First-principles data

Q: What does PBEsol give for the (100) face of aluminum antimonide AlSb (P42/mnm) (18.7 Å thick)?
A: The surface energy per unit area is 0.40 J/m^2.

Q: What does HSE06 give for the (100) face of intermetallic LaAg2Al2 (P4/nmm) (8.8 Å thick)?
A: The electronic DOS in a window of about ±0.2 eV centered on the Fermi energy is 0.454 states/eV per atom.

Q: What does HSE06 give for Co substituting for Ir in TiIrCuAl (F-43m) (1 in 8)?
A: The electronic DOS in a window of about ±0.4 eV centered on the Fermi energy is 0.555 states/eV per atom.

Q: What does r2SCAN give for the (111) surface of Ti2Co6B (Fm-3m) (8.4 Å film) (remark: doubtful)?
A: The surface energy per unit area is 2.67 J/m^2.

Q: What does rVV10 give for a nanosheet of tantalum molybdenum selenide TaMoSe4 (Cm) (thickness of 2 layers)?
A: The cleavage energy E_cl is 0.50 J/m^2.

Task: estimate the LDA result for Ba3Sr2SnS6 (C2) (remark: doubtful: it includes the strain energy of another functional's geometry).
Answer: formation energy from the elements -2.07 eV atom⁻¹

Task: estimate the LDA result for the (100) face of intermetallic MgHfBi (P4/nmm) (6.5 Å thick).
Answer: electron work function 4.09 eV

Task: estimate the BLYP result for the scandium rhodium silicide ScRh2Si2 (I4/mmm).
Answer: calculated E_gap 0.00 eV

Task: estimate the HSE06 result for an Y-for-La substitution (YLa) in pyrochlore La2Sn2O7 (substitution level 1/8).
Answer: unit cell dimension a 10.66 Å, mean dopant–neighbour distance over the 8 closest atoms 2.470 Å and atomic volume change ΔΩ/Ω_0 -1.119 %

Q: What does PET-OMat-S (machine-learned potential) give for the (100) face of TaSiP (P4/nmm) (10.2 Å thick)?
A: The surface energy per unit area is 2.02 J/m^2.

Q: What does LDA give for a (001) thin film of intermetallic CaCo4Sn6 (~9 Å thick, indexed on the ordered crystal's axes)?
A: The electron work function is 4.85 eV.

Task: estimate the HSE06 result for Sr2InSn (P21/m).
Answer: electronic DOS in a window of about ±0.2 eV centered on the Fermi energy 0.441 states/eV per atom